When ZrPtGa5 in P4/mmm is calculated with DFT-PBEsol, the lowest zone-centre optic mode frequency (negative when imaginary) is 80.26 1/cm, the phonon-limited basal-plane resistivity at room temperature is 48.92 uOhm cm, the phonon-induced electrical resistivity in the c direction at room temperature is 88.36 uOhm cm, the electron-phonon coupling constant λ is 1.569 and the 300 K electron mean free path is 2.405 nm.
When BiIn4Sb3 in I4mm (at 0.5 GPa) is calculated with DFT-HSE06, the mean atomic volume is 29 Å3/atom.
We ran r2SCAN+SOC on CuIr4Ta3 in Pmmm and found that its DOS near EF (about ±0.2 eV) is 0.780 states/eV per atom.
When Mn2OSe in P3m1 (at 1 GPa) is calculated with r2SCAN+SOC, the magnetic moment per atom is 2.5 μB/atom.
When ScTiZr6Cu4 in I4mm is calculated with r2SCAN+D3(BJ), the theoretical energy band gap is 0.0 eV.
We ran SCAN+rVV10 on S2Se2Te2Zr3 in C2/m and found that its DOS near EF (about ±0.4 eV) is 0.180 states/eV per atom.
We ran DFT-HSE06 on τ-MnAl in P4/mmm (-1% uniaxial strain along [100]) and found that its theoretical energy band gap is 0.0 eV.
We ran DFT-r2SCAN on BaY2O4 in Fd-3m and found that its electron effective mass is 0.47 m_e.